formula & space group & functional & mean atomic volume [A^3/atom] \\
\hline
Ag2HgSiSeS3 & Pmn2_1 & DFT (r2SCAN) & 23.1 \\
Ca2Co2Cl & P63/mmc & DFT (r2SCAN) & 21.1 \\
LiScO2 & I4_1/amd & r2SCANh & 10.1 \\
Al2MoF9 & P-3m1 & r2SCAN+U & 13.4 \\